Calculated properties

compound & case & functional & remark & removal energy (at the easiest site found, with any ligands taken from the surface) [eV] \\
\hline
Ge(110), with one H on each top Ge atom, after replacing 0.7 H per nm² by Br & removal of one surface atom as GeBr(g), 1.36 nm² cell & RPBE//r2SCAN+rVV10 & not checked against measurements; an upper bound & 3.17 \\
Co(0001) surface carrying 9.5 adsorbed chlorine atoms per nm², with no termination before adsorption & removal of one surface atom as CoCl3(g), 0.63 nm² cell & rev-vdW-DF2//r2SCAN+rVV10 & not checked against measurements; an upper bound; its electronic state is in doubt & 4.11 \\
Rh(100) surface carrying 13.9 adsorbed bromine atoms per nm², with no termination before adsorption & removal of one surface atom as Rh(g), 1.15 nm² cell & rev-vdW-DF2//r2SCAN+rVV10 & not checked against measurements; a rebuilt layer, which a real surface needn't reach; an upper bound; its electronic state is in doubt; r2SCAN+rVV10's magnetism here may be an artefact & 5.88 \\
initially bare GaAs(110), after adsorbing 4.4 O per nm² & removal of one surface atom as AsO(g), 1.35 nm² cell & r2SCAN+rVV10 & not checked against measurements; a rebuilt layer, which a real surface needn't reach; an upper bound & 4.30 \\